DFT results

r2SCAN+rVV10 run on ordered Ge0.5Si0.5C in R3m finished: volume = 12 Å³ per atom
PBEsol run on W2Mo2CrN5 in P3m1, at 15 GPa finished: volume = 9 Å³ per atom
GAM run on W2C in Pnma finished: enthalpy of formation = 0.3 eV per atom; vs expt.: W2C (phase not stated): formation enthalpy = -6.3 kcal/mol (298 K, combustion calorimetry)
r2SCAN run on intermetallic Ca2Au2Cu3 in C2/m, -1.2% uniaxial strain along [001] finished: volume = 19 Å³ per atom